formula, space group, system, functional, adsorption energy of H by HSE06+D4 [eV]
silver copper sulfide (AgCuS), Cmcm, (130) face, the study of adsorption in HSE06+D4 (starting from r²SCAN's structures), 1.05
Cd2ZnTeO6(001) surface, P2_1/c, -, the study of adsorption in HSE06+D4 (starting from r²SCAN's structures), 0.02